First-principles data

an N vacancy near the interface of pseudomorphic Al0.5Ga0.5N on GaN(0001) (4.1 Å into the Al0.5Ga0.5N from interface 2, the N face, (000-1), of GaN against Al0.5Ga0.5N, at a site bonded to 2 Al + 2 Ga) was studied in HSE (remark: one site in one model; a metastable level; this method missed its lab check), where its defect level above the GaN VBM for a change of charge from +3 to +2 with atoms frozen in the initial-state geometry equals 1.50 eV, its E(q = +2, geometry of q = +3) − E(q = +2, relaxed geometry) equals 1.08 eV and its mass-weighted atomic displacement on charge capture or emission, ΔQ (+3/+2) equals 3.7 amu^½ Å. OH⁻-mediated Si–Ge bond scission in the SiGe model cluster SiH₂(GeH₃)-GeH₃ in water (cluster-continuum, 1 added explicit waters, etchant at 1 M, addition–elimination via an adduct) was studied in LC-ωPBE-D3(BJ)/SMD//B3LYP-D4 (remark: this method missed its lab check; with so few waters the separated reactants lie too high, so the etchant seems too reactive), where its G(product complex) − G(separated reactants) at 25 °C equals -59.8 kJ mol⁻¹. Within ωB97M-V//r²SCAN+rVV10, the reaction Sn* + 4 F* + 4 HNMe2(g) → Sn vacancy + Sn(NMe2)4(g) + 4 HF(g) at a top Sn atom (originally bonded to 5 O and 1 F) on SnO₂(110) (rutile, fluorinated, F coverage 9.3 nm⁻²) (simulation cell with a 1.29 nm² cross-section parallel to the surface) (remark: r2SCAN+rVV10 missed its lab check on which materials etch; sensitive to the slab's thickness) is found to have a total reaction energy per atom removed of 8.12 eV. Within RPBE//rev-vdW-DF2, the bond-breaking step (CH₃)₂NNH₂* → CH₃N(CH₂)NH₂* + hydrogen adatom on ruthenium (0001) with a preadsorbed C₂H₅ density of 4.9 nm⁻² (1.02 nm² of surface per periodic cell) (remark: the layer has a lower arrangement that the search missed; the search may have missed a lower arrangement of the layer) is found to have a coverage-induced shift of the transition-state energy from its clean-surface value, both relative to the gas phase of 1.35 eV. the gas-phase dissociative ionization e⁻ + YCl2(OtBu) → YCl2 + OtBu⁺ (rearranged) + 2 e⁻ was studied in PBE0-D3(BJ)//ωB97X-D3(BJ) (remark: not checked against measurements), where its 0 K thermochemical threshold energy equals 10.89 eV. Within LAK on r²SCAN geometries, an O atom (bonded to 2 In and 1 Ga; 3.31 Å from the defect) at interstitial H (charge -1; as a hydroxyl; nearest metals Ga at 2.4 Å, Ga at 2.4 Å, Ga at 2.5 Å, Ga at 2.7 Å and In at 2.9 Å) in amorphous ternary oxide containing indium and gallium in a mole ratio of 1 to 2 (remark: such values missed their lab check; a learned potential made the glass; metals trap two of the electrons, and in HSE06 such forms are almost never as stable as charge +1; includes a lasting rearrangement of the glass) is found to have a ¹⁷O NMR quadrupolar coupling parameter C_Q of 4.56 MHz. the wet-etch reaction in which aqueous H₂F₃⁻ cleaves the Si-O bond of Si(OH)₃-OPO(OH)₂ (a molecular model of phosphosilicate glass) (plus 3 explicit H2O, etchant conc. 1 M, proceeding associatively) was studied in ωB97M-V/SMD//B3LYP-D4 (remark: this method missed its lab check), where its G(product complex) − G(separated reactants) at 25 °C equals -38.7 kJ mol⁻¹. Molybdenum substituting for silicon (MoSi) in 3C-carborundum (F4̄3m, No. 216) (μ_tot(q = +2) = 0 μB, μ_tot(q = +1) = 1 μB) was studied in DD-r²SCAN (remark: such values missed their lab check), where its PL FWHM (0 K, electron capture, initial charge +2) equals 0.41 eV. The reaction La(OiPr)* + 2 Cl* → La vacancy + LaCl2(OiPr)(g) at a top La atom (originally bonded to 8 Cl) on LaCl3(10-10) (1.96 nm² cell) was studied in HSE06-D3(BJ)//r²SCAN+rVV10 (remark: not checked against measurements), where its energy required for desorption of the etch product equals 5.10 eV. Mn on Ga's site next to Sc on Ga's site in wurtzite GaN (P63mc) (charge +2, spin 1, about Cs symmetry, nucleus: Ga with 4 N at 1.92 to 2.04 Å, 3.2 Å from the atom with the most spin, mean of 2 alike) was studied in r²SCAN on HSE06 geometries, where its e²qQ/h for ⁶⁹Ga equals 27.3 MHz and its local spin population from Voronoi analysis equals 0.009 electrons. A surface Al atom (bonded to 3 N; 2.1 Å below the adsorbate-free surface's top heavy atom) beside reacted GaMe3 (split into C2H6Ga (on Al and F) and CH3 (on Al)) on F-covered AlN(0001) (3 F per 4 topmost Al) (1.00 nm⁻² coverage) was studied in HSE06 ΔSCF on r²SCAN+rVV10 geometries (remark: its lab check passed, but had no case like this; the slab has an unscreened polarization field; the slab's own field lowers the top's lines by roughly 0.55 eV against the substrate's; its calibration, in a metal, may not carry over; other products may be lower), where its Al 2p3/2 BE (vs. E_vac of the adsorbate-free surface, one-point calibration to experiment) equals 80.75 eV. Within r²SCAN on HSE06 geometries, a vacancy of O next to interstitial H in hexagonal La2O3 (P-3m1) (charge -3, spin 1, on the O site with 4 La at a mean 2.39 Å, about C3v symmetry, nucleus: O with 4 La at 2.30 to 2.50 Å, 2.5 Å from the atom with the most spin, mean of 3 alike) (remark: not fully relaxed; in a test radical the isotropic part was over 25% off the all-electron value) is found to have a Fermi contact hyperfine coupling a_iso of ¹⁷O of -3.36 MHz and an anisotropic part b of the ¹⁷O hyperfine interaction (A∥ = a_iso + 2b) of -1.39 MHz. Within HSE06 on r²SCAN geometries, a Zn atom (with a share of the trapped electrons; neighbours O at 1.92, 1.97 and 2.11 Å; nearest metal Zn at 2.38 Å; 1.75 Å from the defect) at an O vacancy (charge 0; the missing O was bonded to 4 Zn; nearest metals Zn at 1.6 Å, Zn at 1.7 Å, Zn at 1.9 Å, Zn at 2.4 Å and Zn at 3.1 Å) in amorphous Ga-Zn oxide (Ga:Zn = 1:5) (remark: such values missed their lab check; a learned potential made the glass) is found to have a zinc-67 quadrupolar coupling C_Q of 21.6 MHz and an asymmetry parameter η of the electric field gradient tensor of 0.25. Within r²SCAN+rVV10, one Cd atom on free-standing monolayer 1H-MoSe2 with a vacancy of one Mo and three of its Se neighbours (cut from the upper face) (where it lands from above, in a periodic sheet of 77 atoms) is found to have an absolute HOMO level on the vacuum scale, atom side of -5.40 eV and an E_LUMO − E_vac (atom side) of -4.71 eV. Within rev-vdW-DF2, the elementary step CH₂C(CH)NH₂* → CH₂C(CH)NH* + H* on the Al/Cu-terminated θ-CuAl₂(101) surface is found to have a nitrogen-hydrogen distance in the activated complex (bond being broken) of 1.48 angstrom, an absolute value of the transition-state imaginary frequency, frozen slab of 1312 cm⁻¹, a Bader charge on the adsorbate in the transition state (net) of -1.81 e and an E_ZPE(TS) − E_ZPE(IS) of -0.21 eV. A Ga atom (bonded to 4 O at 1.81 to 1.85 Å) in amorphous In-Ga-Zn oxide (In:Ga:Zn = 2:1:3) (defect-free, quenched sample 4) was studied in HSE06 on r²SCAN geometries (remark: such values missed their lab check; a learned potential made the glass), where its ⁷¹Ga quadrupole coupling C_Q (eQV_zz/h) equals 14.1 MHz. An O atom (bonded to 1 Ga and 2 Zn; 2.80 Å from the defect) at interstitial H (charge -1; as a hydroxyl; nearest metals Zn at 2.6 Å, In at 2.8 Å, Ga at 2.8 Å, In at 2.8 Å and Zn at 2.9 Å) in amorphous In-Ga-Zn oxide (In:Ga:Zn = 3:1:2) was studied in HSE06 on r²SCAN geometries (remark: such values missed their lab check; a learned potential made the glass; it may ionize in a larger cell; metals trap two of the electrons, and in HSE06 such forms are almost never as stable as charge +1), where its ¹⁷O NMR quadrupolar coupling parameter C_Q equals 4.79 MHz. Within r²SCAN+rVV10, the removal of one surface atom as GeHCl2(g) on (2×1) Ge(100) with H on every dimer atom, one each, plus 4.7 adsorbed HCl per nm² (simulation cell with a 1.28 nm² cross-section parallel to the surface) (remark: not checked against measurements; a rebuilt layer, which a real surface needn't reach; an upper bound) is found to have a lowest-energy removal cost among the sites examined, any ligands taken off the surface of 2.76 eV. Within r²SCAN molecular dynamics, the recoil ejection of SiF from the surface of hydroxylated α-cristobalite SiO₂(101) (4.9 OH/nm², as single silanols) with 0.6 HF/nm² added (27.94 eV of recoil energy imparted along the outward normal to the entire SiF moiety, attached via 3 Si–O bonds with its Si lying 3.13 Å beneath the topmost atom, 1.63 nm² simulation cell, 0 K, single run) is found to have a maximum attractive force on the departing SiF of 12.59 eV/Å, an outward normal displacement Δz of SiF at the force maximum of 0.95 angstrom, a polar ejection angle θ of SiF at the moment of escape of 36 °, an in-plane translational energy of SiF on leaving the surface of 0.98 eV, an internal kinetic energy E_kin,int of SiF on clearing the surface of 1.98 eV and a kinetic energy of the substrate when the SiF group clears the surface of 3.26 eV. H loss from adsorbed SiH₄ to give SiH₃* and H* on the Ni/Si termination of NiSi(111) after preadsorption of 2.6 PF₃/nm² (1.16 nm² of surface per periodic cell) was studied in RPBE//rev-vdW-DF2, where its E_a of the reverse step, with the products adsorbed apart as the reference equals 1.59 eV and its transition-state level on the energy profile, with the gas-phase reactant as zero equals 0.62 eV. perovskite BaZrO3 with 1 Al for Zr and 1 interstitial H in 8 formula units (lowest arrangement found, stress-free, space group P1, pseudocubic axes a ≤ b ≤ c) was studied in GGA-PBEsol (remark: the same calculation in PBEsol on the r2SCAN+rVV10 structure missed its lab check), where its optical dielectric constant along the a axis equals 4.83, its electronic dielectric constant ε_∞ along b equals 4.84 and its optical dielectric constant along the c axis equals 4.80. Within PBEsol on r²SCAN geometries, an extra Ru atom in amorphous MgAl2O4 (charge +1, mean over cells) (remark: not checked against measurements; a learned potential made the glass; a lower path may be missing; an electronic state is unsure) is found to have a migration barrier over 10 Å from the lowest-energy site of 1.77 eV. the reaction Al(EtCp)Cl2* → AlCl2* + (EtCp)* on Al/Ir-terminated IrAl(110) was studied in harmonic transition-state theory on rev-vdW-DF2 (remark: this method missed its lab check on barriers; an adsorbate's ring lies on the surface, and has nearly left its metal), where its log10 of the forward rate coefficient in s⁻¹ at 200 °C equals 7.2, its log10 of the forward rate coefficient in s⁻¹ at 300 °C equals 8.4 and its log10 of the forward rate coefficient in s⁻¹ at 400 °C equals 9.3. Within ωB97M-V//ωB97X-D3(BJ), the gas-phase oxidative addition Pt(CH3)2(CO)2 + GeH4 → PtH(GeH3)(CH3)2(CO)2 is found to have a ratio of the Eckart tunneling-corrected to the uncorrected rate constant for the highest TS at 100 °C of 1, a ratio of the Eckart tunneling-corrected to the uncorrected rate constant for the highest TS at 200 °C of 1, a ratio of the Eckart tunneling-corrected to the uncorrected rate constant for the highest TS at 300 °C of 1 and a ratio of the Eckart tunneling-corrected to the uncorrected rate constant for the highest TS at 400 °C of 1.